First-principles data

SevenNet-0+D3(BJ) (machine-learned potential) run on Ca₂Mg₂SeS₃ (Amm2, no. 38) (remark: doubtful: the cell and its end members may not have kept one structure) finished: mixing enthalpy with respect to Cmcm CaMgS₂ and Cmcm CaMgSe₂ = 4.763 meV per atom